Calculated properties

Sb$_{2}$S$_{3}$ (antimony sulfide), nanosheet by PBE → theoretical bandgap energy 1.2 eV
Co5NiGe3Si3 (Imm2) by SevenNet-l3i5 (machine-learned potential) (remark: doubtful: it relaxed to a cell whose proportions differ from the given one's by over 8%) → minimum optical phonon frequency ω$_{min}$ at the Γ point (imaginary modes negative) -58.53 cm⁻¹
Mg4Bi2Se (P4/mmm) by LDA (remark: doubtful: the cell is unstable against strain in DFT) → elastic modulus C$_{11}$ 91.21 GPa, elastic modulus C$_{12}$ 15.61 GPa, elastic modulus C$_{13}$ 15.64 GPa, elastic modulus C$_{33}$ 98.99 GPa, elastic modulus C$_{44}$ 16.57 GPa
Ge (P43212) by LDA → E − E(P63/mmc) 109.3 meV/atom
Pb5Ge3Si2 (Cm) by r²SCAN → density of states within about 0.2 eV of the Fermi energy 0.142 states/eV per atom
Co$_{5}$Pd (Amm2), biaxially strained by +1.5% in the (001) plane by PBEsol → magnetic moment per atom 1.5 μB/atom
NbAg (Cmmm) by PBEsol → cell parameter a 3.333 Å, b lattice parameter 4.262 Å, c lattice constant 4.771 Å, calculated density 9.838 g/cm³, average nearest-neighbor distance 2.705 Å, shortest Ag–X distance (X any atom) 2.705 Å
cubic Y2O3 (Ia-3) by HSE06@PBE → theoretical bandgap energy 5.7 eV [experiment: band gap 5.6 eV (approximate value)]